| crystal | symmetry | case | method | remark | result |
|---|---|---|---|---|---|
| LaAuAsH | P3m1, trigonal | - | v2-sregTM | - | hole mass (harmonic mean over directions) 0.154 m_e |
| ZrCuGa | Pnma, orthorhombic | (1 0 0) surface plane, thickness t = 12.9 Å | GGA-PBEsol | - | density of states within about 0.2 eV of the Fermi level 0.854 states/eV per atom |
| Y12Ni6Sn | Im-3 | - | DFT-LDA | - | density of states within about 0.4 eV of the Fermi level 0.866 states/eV per atom |
| LiAg2BiCl6 | R3, rhombohedral | neutral silver-site vacancy (site 1 of 2), 30-atom supercell | GGA-PBEsol | doubtful | net spin moment of the cell 0.345 μB; largest spin moment on one atom 0.049 μB |
| ScPd2In2 | P-3m1, trigonal | neutral palladium-on-scandium antisite defect, supercell size: 30 atoms, reference: pure elements | mBEEF | doubtful: it includes the strain energy of another functional's geometry | formation energy 2.0 eV |
| L12 Fe3Ga | - | (3 1 1) surface plane, thickness t = 4.3 Å | HSE | doubtful: it includes the strain energy of another functional's geometry | surface energy 1.8 J/m2 |
| Ca2AgZn3Sn4 | P-4m2, tetragonal | neutral zinc-on-tin antisite defect (site 1 of 3), 30-atom supercell | HSE | - | density of states within about 0.4 eV of the Fermi level 0.241 states/eV per atom |
| PdNi5 | P-62m, hexagonal | (10-10) surface plane, thickness t = 7.5 Å | HSE | - | calculated band gap 0.0 eV |
| As4TeS5 | Cm, monoclinic | - | r²SCAN+D4 | - | hole mass (harmonic mean over directions) 0.476 m_e |
| Ni2AuCuSn4 | P-3m1 | (10-10) surface, 10.5 Å film | GAM | doubtful: it includes the strain energy of another functional's geometry | surface energy 0.6 J/m2 |
| FeCo2S4 | I4_1/amd, tetragonal | - | DFT-LDA | - | density of states within about 0.4 eV of the Fermi level 0.738 states/eV per atom |
| MgPtPdGe | F-43m | (110) surface, 4.4 Å film | r²SCAN+rVV10 | - | density of states within about 0.2 eV of the Fermi level 0.567 states/eV per atom |
| Ti5NbIr6 | Immm, orthorhombic | - | MACE-MPA-0 (machine-learned potential) | - | bulk modulus 240 GPa |
| RhPb2 | I4/mcm | - | r²SCAN | - | density of states within about 0.4 eV of the Fermi level 0.545 states/eV per atom |
| Mg2CuInSe4 | Cm, monoclinic | zinc on the indium site, substituted fraction x = 1/6 | GGA-PBEsol | - | calculated gap between filled and empty levels 0.000 eV |
| SrCaHf2O6 | Imm2, orthorhombic | indium on the hafnium site, substituted fraction x = 1/6 | CAM-B3LYP | doubtful: the run may have ended in a false, metastable or unconverged electronic or spin state | calculated widest gap near the Fermi level 6.004 eV; calculated gap between filled and empty levels 0.000 eV; largest spin moment on one atom 0.283 μB |
| WMo2VTe8 | P3m1 | neutral Te vacancy (site 4 of 8), 36-atom cell | r²SCAN | - | calculated gap between filled and empty levels 0.000 eV |
| Mg3BN3 | P4/mmm | Li substituting for Mg (4-fold site), 1 in 24 | r²SCAN | doubtful | net spin moment of the cell 0.115 μB; largest spin moment on one atom 0.017 μB |
| Nb2Ru | P-3m1, trigonal | (10-10) surface plane, thickness t = 3.9 Å | PET-OMat-S (machine-learned potential) | - | surface energy 2.4 J/m2 |
| CuHgO2 | C2/m | (010) surface, 9.0 Å film | GGA-PBEsol | - | largest spin moment on one atom 0.446 μB |
| Mn3Fe | P6_3/mmc, hexagonal | - | MACE-MPA-0 (machine-learned potential) | - | formation energy 0.0 eV/atom |
| Li2CuRhO4 | P2/m, monoclinic | gold on the copper site, substituted fraction x = 1/4 | HSE | doubtful: it includes the strain energy of another functional's geometry | substitution energy 1.2 eV |
| LiBaBi | P6_3/mmc, hexagonal | (11-20) surface plane, thickness t = 5.0 Å | revTPSS | - | calculated smallest direct gap 0.686 eV |
| Pt3Pd2Zn4 | P-3m1, trigonal | (10-11) surface plane, thickness t = 10.1 Å | r²SCAN | - | density of states within about 0.2 eV of the Fermi level 0.327 states/eV per atom |
| Ni6Co2Cu3Al | Immm, orthorhombic | - | r²SCAN | - | net magnetic moment 0.5 μB/atom |
| La4PdAg3 | P4/mmm | (110) surface, 10.6 Å film | PET-OMat-S (machine-learned potential) | - | surface energy 0.6 J/m2 |
| KBi2SbO6 | R3, rhombohedral | neutral bismuth-site vacancy (site 1 of 2), 40-atom supercell | r²SCAN | - | calculated widest gap near the Fermi level 1.840 eV; calculated gap between filled and empty levels 0.000 eV |
| TiTaNb6 | Amm2, orthorhombic | neutral tantalum-site vacancy, supercell size: 32 atoms, reference: pure elements | GGA-PBEsol | - | formation energy 2.6 eV |
| W2SSe3 | Imm2, orthorhombic | - | r²SCAN+rVV10 | - | lattice constant a 3.266 Å; lattice constant b 26.10 Å; lattice constant c 5.651 Å |
| SrIn5 | P6/mmm, hexagonal | - | PET-OMAD-S (machine-learned potential) | - | volume 27 Å³/atom |
| L10 CoNi | P4/mmm | (110) surface, 5.1 Å film | GGA-PBEsol | - | density of states within about 0.2 eV of the Fermi level 1.548 states/eV per atom; spin polarisation near the Fermi level -79.34 %; largest spin moment on one atom 1.966 μB |
| In3Al2PSb4 | R3m, rhombohedral | (11-20) surface plane, thickness t = 6.6 Å | HSE | - | ionization energy 5.3 eV |